Computed values

Ba3Zn8Ga3 in No. 12 by r2SCAN → electrons per atom (filled shells, Ga 4p) 3.1, band centre from the Fermi level (filled shells, Ga 4p) -2.20 eV
Cr4Mn in No. 87 by r2SCAN → electrons per atom (filled shells, Cr 3d) 5.0, band centre from the Fermi level (filled shells, Cr 3d) -2.69 eV, electrons per atom (filled shells, Mn 3d) 5.6, band centre from the Fermi level (filled shells, Mn 3d) -3.53 eV
C16H10N4O8Zn2 in No. 14 by r2SCAN+rVV10 → electrons per atom (filled shells, N 2p) 3.7, band centre from the valence band top (filled shells, N 2p) -6.05 eV, electrons per atom (filled shells, H 1s) 0.6, band centre from the valence band top (filled shells, H 1s) -7.31 eV
Y10NiSb5 in No. 26 by r2SCAN+rVV10 → electrons per atom (filled shells, Sb 5p) 3.8, band centre from the Fermi level (filled shells, Sb 5p) -3.17 eV